{"formula": "SiH₃(NiPr₂) precursor or reactant on a dried a-SiO₂ film surface with strained, exposed Si and 1.4 free OH/nm²", "case": "coverage 0.69 × 10¹⁴ cm⁻², molecular state", "xc": "rev-vdW-DF2//r2SCAN+rVV10", "remark": "the same calculation in r2SCAN+rVV10 missed its lab check; one small patch, and a learned potential made the glass; the surface is metastable, as it has a lower form; at best metastable, as a reacted form is lower in r2SCAN+rVV10", "adsorption energy (negative if bound) [eV]": -1.39}
{"formula": "atomic Cl adsorbed on amorphous Al2O3 with 7.2 F per nm²", "case": "0.90/nm² coverage", "xc": "ωB97M-V//r2SCAN+rVV10", "remark": "not checked against measurements; one small patch, and a learned potential made the glass; the surface is metastable, as it has a lower form; a bond of the surface opens", "adsorption energy (negative if bound) [eV]": -0.57, "adsorption energy (against half a free Cl2 molecule) [eV]": 0.68}